Calculated properties

optB88-vdW//r2SCAN+rVV10 run on clean c-TaN(100), distorted, inhibitor layer of pyridine (bound by pyridine → C5H4N* + ½ H2), 1.54 nm² supercell (remark: r2SCAN+rVV10 missed its lab check on layers' densities and losses; its electronic state is in doubt; r2SCAN+rVV10's magnetism here may be an artefact) finished: full-layer coverage, until sites run out or further molecules gain over 1.5 eV less than the first = 5.2 molecules per nm²
optB88-vdW//r2SCAN+rVV10 run on clean TiN(100), inhibitor layer of (dimethylamino)dimethyl(3,3,3-trifluoropropyl)silane (bound by SiMe2(C2H4CF3)(NMe2) → SiC7H15NF3* + ½ H2), 1.78 nm² supercell (remark: r2SCAN+rVV10 missed its lab check on layers' densities and losses; this layer may not form) finished: full-layer coverage, until sites run out or further molecules gain over 0.5 eV less than the first = 1.7 molecules per nm²
r2SCAN+rVV10 run on pristine amorphous Al2O3, inhibitor layer of (dimethylamino)trimethylsilane (bound by SiMe3(NMe2) → SiC4H12N* + CH3*), 1.11 nm² supercell (remark: this method missed its lab check on layers' densities and losses; one more molecule would fit; one patch of a glass that a learned potential made) finished: full-layer coverage, until sites run out or further molecules gain over 0.6 eV less than the first = 0.9 molecules per nm²